Calculated properties

single magnesium adatom at the B-type step edge, with its triangular microfacet, on rhodium (111) by transition-state theory on RPBE with PBEsol's prefactor (remark: the same calculation in r2SCAN+rVV10 missed its lab check on barriers; the prefactor is assumed, and may be tenfold off) -> rate per path of descending the step by exchange (25 °C) 29 s⁻¹, rate per path of descending the step by exchange (100 °C) 4600 s⁻¹, rate per path of descending the step by exchange (250 °C) 1.5e+06 s⁻¹, rate per path of descending the step by exchange (400 °C) 3.7e+07 s⁻¹
single Cu adatom at an A-type step on Cu(111) with 50% Sn in the edge row, at every other site by transition-state theory on r²SCAN+rVV10 (remark: this method missed its lab check on barriers; the adatom is metastable, as it's lower once it enters or rearranges the surface; the added element's arrangement is assumed; the prefactor is assumed, and may be tenfold off; only a scale, as the barrier is under 3 kT) -> rate per path of descending the step by exchange (400 °C) 1.9e+11 s⁻¹
single Nb adatom at a close-packed step of Mo(110) by transition-state theory on r²SCAN+rVV10 (remark: this method missed its lab check on barriers; the slab's magnetism may be an artefact; the prefactor is assumed, and may be tenfold off) -> rate per path of descending the step by exchange (25 °C) 1.4 s⁻¹, rate per path of descending the step by exchange (100 °C) 370 s⁻¹, rate per path of descending the step by exchange (250 °C) 220000 s⁻¹, rate per path of descending the step by exchange (400 °C) 7.6e+06 s⁻¹
a single Mo adatom at an A step (with a square microfacet) of Au(111) by transition-state theory on PBEsol with r²SCAN+rVV10's prefactor (remark: the same calculation in r2SCAN+rVV10 missed its lab check on barriers; the adatom is metastable, as it's lower once it enters or rearranges the surface; the prefactor is assumed, and may be tenfold off; only a scale, as the barrier is under 3 kT) -> rate per path of descending the step by exchange (25 °C) 1.1e+12 s⁻¹, rate per path of descending the step by exchange (100 °C) 1.1e+12 s⁻¹, rate per path of descending the step by exchange (250 °C) 1.2e+12 s⁻¹, rate per path of descending the step by exchange (400 °C) 1.2e+12 s⁻¹
single zirconium adatom at the B-type step edge, with its triangular microfacet, on iridium (111) by transition-state theory on RPBE with r²SCAN+rVV10's prefactor (remark: the same calculation in r2SCAN+rVV10 missed its lab check on barriers; the prefactor is assumed, and may be tenfold off) -> rate per path of descending the step by exchange (25 °C) 5.5 s⁻¹, rate per path of descending the step by exchange (100 °C) 1200 s⁻¹, rate per path of descending the step by exchange (250 °C) 570000 s⁻¹, rate per path of descending the step by exchange (400 °C) 1.7e+07 s⁻¹